crystal  space group  method  result
GeB2ZrS3O3  P1  r²SCAN  directionally averaged hole effective mass (harmonic mean) 1.948 m_0
BaNa4Sb2  R-3m  GGA-PBEsol  directionally averaged hole effective mass (harmonic mean) 0.484 m_0; GH 15.55 GPa; aggregate Young's modulus Y (VRH) 38.40 GPa; elastic modulus C11 53.06 GPa; elastic modulus C12 14.74 GPa